vdW-DF3-opt1 predicts that the (110) surface of Ir2TaMg [P4/mmm, #123] (8.5 Å thick) has a near-Fermi-level density of states (DOS, window half-width ≈ 0.2 eV) of 0.599 states/eV per atom.
HSE06 predicts that the (100) surface of PtCoZr4 [I422, #97] (6.5 Å thick) has a near-Fermi-level density of states (DOS, window half-width ≈ 0.2 eV) of 0.846 states/eV per atom.
vdW-DF-cx gives the (110) surface of RuIr5Ga4 [P4/mmm] (8.0 Å film) a near-Fermi-level density of states (DOS, window half-width ≈ 0.2 eV) of 0.640 states/eV per atom.
PBEsol predicts that the (100) surface of ZnIr3 [Imm2, #44] (6.8 Å thick) has a near-Fermi-level density of states (DOS, window half-width ≈ 0.2 eV) of 1.111 states/eV per atom.